Simulation summary

DFT (r2SCAN) run on Cs₂RbAsF₆ (Fm3̄m), Pb_As defect, 1 in 4 finished: total spin magnetic moment of the cell = 1 μB, max. atomic spin moment ms = 0.235 μB
DFT-PBEsol run on MgZn₅O₆ (P2), Cu_Zn defect (site 1 of 3), 1 in 10 finished: total spin magnetic moment of the cell = 0.999 μB, max. atomic spin moment ms = 0.552 μB
DFT (r2SCAN) run on Cs₂Sr₂AsBi (P4mm), V_As⁰ defect, 24-atom cell finished: total spin magnetic moment of the cell = 1 μB, max. atomic spin moment ms = 0.054 μB
SOGGA run on wurtzite-stannite copper zinc tin sulfide, Bi_S defect (site 3 of 3), 1 in 16 finished: total spin magnetic moment of the cell = 0.978 μB, max. atomic spin moment ms = 0.201 μB
DFT (r2SCAN) run on molybdenum triiodide (MoI₃) (Pmmn), V_I⁰ defect (site 3 of 4), 32-atom cell finished: total spin magnetic moment of the cell = 1 μB, max. atomic spin moment ms = 2.546 μB
MGGAC run on TiN₃Cl₃ (P1̄), O_Cl defect (site 3 of 3), 16.7% O finished: total spin magnetic moment of the cell = 0.999 μB, max. atomic spin moment ms = 0.400 μB
rVV10 run on MgSn₃Zn₄O₈ (Pm), N_O defect (site 8 of 8), 1 in 16 (remark: doubtful: the moment doesn't fit the electron count, so bands are partly filled on this k-mesh) finished: total spin magnetic moment of the cell = 0.777 μB, max. atomic spin moment ms = 0.094 μB
PBEsol+U run on cadmium diphosphide (CdP₂) (Pna2₁), Ni_P defect (site 2 of 2), 1 in 16 (remark: doubtful) finished: total spin magnetic moment of the cell = 1 μB